Task: estimate the r²SCAN result for orthorhombic Al$_{3}$Na$_{3}$K$_{6}$H$_{4}$F$_{14}$ (Immm).
Answer: formation energy per atom -2.77 eV/atom

Task: estimate the r²SCAN result for tetragonal Y$_{4}$Na$_{5}$Si$_{4}$O$_{17}$ (I$\bar{4}$).
Answer: formation energy per atom -3.07 eV/atom

Task: estimate the r2SCAN+rVV10 result for rhombohedral AlMgSbSe (R3m).
Answer: formation energy per atom -0.79 eV/atom

Q: What does r²SCAN give for orthorhombic W$_{2}$NbRbO$_{9}$ (Cmm2)?
A: The formation energy per atom is -2.52 eV/atom.

Q: What does r²SCAN give for trigonal Tl$_{2}$Zr$_{3}$N$_{2}$ (P$\bar{3}$m1)?
A: The formation energy per atom is -1.11 eV/atom.

Q: What does r²SCAN give for monoclinic K$_{2}$HfO$_{4}$ (C2/c)?
A: The formation energy per atom is -2.35 eV/atom.

Q: What does r²SCAN give for monoclinic Hg$_{2}$Mg$_{2}$Ag$_{3}$Tl$_{5}$Na$_{2}$S$_{14}$ (P2$_{1}$)?
A: The formation energy per atom is -0.55 eV/atom.

Q: What does r²SCAN give for tetragonal Ti$_{2}$Mn$_{3}$N$_{5}$ (I4/mmm)?
A: The formation energy per atom is -1.11 eV/atom.